gaseous SiCl4, name: silicon tetrachloride by ωB97M-V//ωB97X-D3(BJ) (remark: not checked against measurements) => first VDE of the corresponding monoanion 2.79 eV
niobium, fluorine diffusing interstitially, path: the lowest for long-range travel by DFT-r2SCAN (remark: an unconfirmed saddle; the same calculation in PBEsol missed its lab check) => minimum eigenvalue of ΔP_ij = P_ij(saddle) − ⟨P_ij(ground state)⟩, averaged over orientations, P being the elastic dipole tensor (positive for expansion) 0.4 eV, intermediate principal component of the activation elastic dipole, saddle point minus orientation-averaged ground state (positive if it expands the crystal) 3.4 eV, largest principal value of the saddle-point elastic dipole tensor relative to the orientationally averaged ground-state dipole tensor (positive for lattice expansion) 3.4 eV
interstitial O in a-InGaZnO4 cooled at a rate of 270 K ps⁻¹, at a site where it rests at charge 0 as a peroxide ion, with O bonded to Ga at 1.98 Å, Ga at 2.12 Å, and O bonded to In at 2.09 Å, In at 2.22 Å by HSE06 (relaxed in HSE06) (remark: a learned potential made the glass; not checked against measurements, and a related check on crystals missed; one site in one model; a lower form of another sort isn't counted) => effective U parameter (correlation energy) -1.03 eV
disilicon dinitride oxide (Cmc21), nitrogen-on-oxygen antisite, charge +1, spin 1, about Cs symmetry, nucleus: Si with 4 N at 1.69 to 1.77 Å, 1.77 Å from the atom with the most spin, mean of 2 alike by PBEsol on HSE06 geometries (remark: HSE06, which gave the structure, may spread the hole too far; the isotropic part lacks core polarization) => isotropic ²⁹Si hyperfine parameter A_iso 18.7 MHz, ²⁹Si anisotropic hyperfine parameter b (with A∥ = a + 2b) -0.32 MHz
otherwise H-covered Ge(001)-2×1, reaction SiH2Cl* → SiH* + HCl(g) (elimination from an adsorbed fragment; the group's Cl leaves with one of its own H atoms) at the two atoms of one dimer (Ge-SiH2Cl and Ge-H), 2.56 nm² cell by HSE06-D3(BJ)//r2SCAN+rVV10 (remark: not checked against measurements) => barrier height with respect to the start of the path 2.94 eV, reverse activation energy from the adsorbed products 0.51 eV
wurtzite GaN (P63mc), B on Ga's site, charge +1, spin 1/2, about C3v symmetry, nucleus: Ga with 4 N at 1.93 to 1.94 Å, 1.93 Å from the atom with the most spin, mean of 3 alike by PBEsol on HSE06 geometries => nuclear quadrupole coupling constant (NQCC) of gallium-69 10.9 MHz, N↑ − N↓ in the atom's Voronoi cell -0.001 electrons
YAl3N4 (Cm), carbon incorporated on the aluminum sublattice, ordered alloy, Wyckoff position 2a, coordinated by 4 N at an average distance of 1.96 Å by DFT-HSE06 => d_min(C–N), q = +1 1.35 angstrom, off-center displacement of C (charge state +1) 0.87 angstrom, d_min(C–N), q = -1 1.36 angstrom, off-center displacement of C (charge state -1) 1.20 angstrom
fourth transition state in the aqueous cleavage of the Si-N bond of Si(OSiH3)(NH2)2-NHSiH3 (a cluster model of silicon oxynitride) by water (helped by H3PO4), 3 further explicit waters, etchant at 1 mol/L, associative path; at this point: H transfer by B3LYP-D4/C-PCM => Si–N_LG distance (LG: leaving group) 1.809 angstrom, imag. freq. (abs. value) 722 cm^-1
CO-covered Si-terminated IrSi(011) (cell axes b < a < c), supercell area of 1.57 nm² by RPBE//rev-vdW-DF2 (remark: not checked against measurements; the surface itself rearranges; at best metastable in rev-vdW-DF2; a forced packing, past saturation) => E_ads per adsorbate at 15.3 nm⁻² (average, negative = bound) 0.23 eV
copper dialuminide (I4/mcm), native copper interstitial by PBEsol + dilute-defect thermodynamics (remark: not checked against measurements) => low-T effective defect formation energy, E_f^eff, for the on-stoichiometry crystal 1.19 eV
2H-WSe2 (P63/mmc), O on Se's site next to a vacancy of W, 2H polytype, at the measured lattice, charge -2, atom: Se with 2 W at 2.47 to 2.52 Å, 2.5 Å from the defect by r2SCAN ΔSCF (remark: such values missed their lab check, which had only other elements; the ground state's spin is unsure) => Se 3d core-level binding energy shift from the defect-free crystal -1.81 eV, initial-state term of ΔE_B(Se 3d) (defective minus perfect crystal) -1.51 eV, final-state relaxation contribution to the Se 3d BE shift from the perfect-lattice value -0.30 eV
MoF3(OH)3²⁻ ion in water solution, octahedral, spin multiplicity 3 by ωB97M-V/SMD//B3LYP-D4 with 12 explicit outer waters (remark: a species may have a lower form) => net intrinsic atomic orbital charge of the outer-sphere water molecules -0.51 e
TaHF + F⁺ dissociation channel of isolated TaHF2⁺ by ωB97M-V//ωB97X-D3(BJ) (remark: not checked against measurements; a ground state's spin is unsure) => E_diss at 0 K 16.25 eV
polar orthorhombic (space group No. 29) Hf0.5Zr0.5O2 co-substituted with Al (6.25% of cation sites) and Ge (3.12% of cation sites) plus compensating O-site vacancies (1.56% of O sites), stress-free, single Zr15Hf14Al2GeO63 special quasirandom structure, collective polarization reversal through the nonpolar tetragonal intermediate by HSE06 on r2SCAN+rVV10 geometries (remark: not checked against measurements; the tetragonal structure is distorted) => polarisation switching barrier 50.5 meV per formula unit
RuAl (Pm-3m), free-standing 1.2 nm diameter [110] nanowire, 36 atoms per repeat, as Al18Ru18 by DFT-r2SCAN => N_broken/N_bulk for bonds no longer than 3.1 Å in the ideal cut 22 %, fraction of undercoordinated atoms in the ideal bulk-cut structure 67 %
Ta2Si (I4/mcm), stoichiometric crystal by r2SCAN + transition-state theory with r2SCAN vibrations (remark: this method missed its lab check on diffusion in compounds; a lower path may exist) => activation energy for net-transport (non-tracer) diffusion of Ta along the c axis at 300 °C 5.83 eV, log10 of the mass-transport (non-tracer) diffusion coefficient of Ta along the c axis in cm²/s at 100 °C -79.7, log10 of the mass-transport (non-tracer) diffusion coefficient of Ta along the c axis in cm²/s at 300 °C -52.3, log10 of the mass-transport (non-tracer) diffusion coefficient of Ta along the c axis in cm²/s at 400 °C -44.7, D_0,c(Ta), net-transport diffusivity, not tracer 0.09 cm²/s, activation volume of the non-tracer, net-transport diffusivity of Ta in the [001] direction 1.09 atomic volumes
amorphous TiO2 with 4.1 OH per nm², H2O adsorbed on a full inhibitor layer of (dimethylamino)trimethylsilane (bound by SiMe3(NMe2) + H* → SiC3H9* + C2H7N; 3.4 per nm²), 1.46 nm² cell by transition-state theory on optB88-vdW//r2SCAN+rVV10 (remark: r2SCAN+rVV10 missed its lab check on layers' densities and losses; one patch of a glass that a learned potential made) => Arrhenius activation energy of molecular desorption at 250 °C 0.34 eV, lg(k_des/s⁻¹), molecular desorption, T = 150 °C 11.0, lg(k_des/s⁻¹), molecular desorption, T = 250 °C 11.8, lg(k_des/s⁻¹), molecular desorption, T = 350 °C 12.3, lg(k_des/s⁻¹), molecular desorption, T = 450 °C 12.7
a free-standing (100) film of 8 cation layers cut from tetragonal (P42/nmc) Hf0.5Zr0.5O2, indexed on a 3.6 × 3.6 × 5.2 Å cell, Hf and Zr in alternate planes, with 1 × (O replaced by 2 F) on each face per 37 Å² cell by one-shot HSE06 on r2SCAN+rVV10 orbitals and geometries (remark: not checked against measurements; it may have no barrier to the lower form; only metastable; the k-mesh can miss a band edge) => ionisation potential averaged over the two faces 9.01 eV, electron affinity χ (two-surface average) 3.14 eV, theoretical band gap (counting any surface states) 5.87 eV
the reaction CF3* → CF2* + F* on Cu(111) by rev-vdW-DF2 => C-F separation at the saddle point for the dissociating bond 2.24 angstrom, ν‡ (magnitude of the imaginary frequency, fixed slab) 121 cm^-1, transition-state net Bader charge of the adsorbate -0.70 e, zero-point energy correction to the forward activation energy -0.05 eV
diamond cubic Si (Fd-3m), C on Si's site next to Pt on Si's site, charge -1, spin 1/2, about Cs symmetry, nucleus: Si with 1 Pt at 2.34 Å and 3 Si at 2.36 to 2.41 Å, 2.34 Å from the atom with the most spin, mean of 2 alike by PBEsol on HSE06 geometries (remark: rough, as it's sensitive to the k-mesh; the isotropic part lacks core polarization) => isotropic ²⁹Si hyperfine parameter A_iso -8.68 MHz, ²⁹Si anisotropic hyperfine parameter b (with A∥ = a + 2b) -2.85 MHz
the gas-phase dissociative ionization e⁻ + InFI → InF + I⁺ + 2 e⁻ by r2SCAN-D4//ωB97X-D3(BJ) (remark: not checked against measurements) => 0 K thermochemical threshold energy 11.33 eV
wurtzite Al0.75Sc0.25N in which Mg replaces 18.8% of the cations and 6.25% of the N sites are left vacant for charge compensation, fully relaxed, single Al27Sc12Mg9N45 SQS, single domain by r2SCAN+rVV10 (remark: this method missed its lab check; uncertain, as one strain is very soft) => piezoelectric coefficient d33 368.5 pm/V, piezoelectric coefficient d31 -108.9 pm/V, piezoelectric coefficient d15 -1.7 pm/V
CO2* on Ni(111) by optB88-vdW//rev-vdW-DF2 (remark: the same calculation in rev-vdW-DF2 missed its lab check on binding energies) => harmonic ΔG_ads at 200 °C, 10 Pa 0.73 eV, harmonic ΔG_ads at 300 °C, 10 Pa 0.92 eV, harmonic ΔG_ads at 400 °C, 10 Pa 1.10 eV
gas-phase dissociative electron attachment e⁻ + TiCpH → TiH⁻ + Cp by PBE0-D3(BJ)//ωB97X-D3(BJ) (remark: not checked against measurements) => 0 K thermochemical threshold energy 3.70 eV